Computed values

With HSE06 hybrid DFT, we obtain for interstitial H near the interface of amorphous HfO2 on amorphous In2O3 (3.4 Å into the amorphous HfO2 from interface 1, bonded to 1 O at charge +1, bonded to 2 Hf at charge -1) (remark: one site in one model; this method missed its lab check) an isotropic part of the 1H hyperfine tensor at the atom with the largest spin, charge state 0 of 1285.3 MHz.
Calculations on an extra hydrogen atom in an interstitial position near the boundary between HfO2 (amorphous) and WSe2 (monolayer) (5.3 Å into the amorphous HfO2 from interface 1, bonded to 1 O at charge +1, bonded to 3 Hf at charge -1) with HSE06+D3(BJ) (remark: one site in one model; this method missed its lab check) yield an isotropic part of the 1H hyperfine tensor at the atom with the largest spin, charge state 0 of 1269.9 MHz.